* ZnNiPt2O6 (Cmmm): HSE calculated band gap 2.5 eV
* orthorhombic Zr2PdO5 (#65): HSE calculated band gap 2.2 eV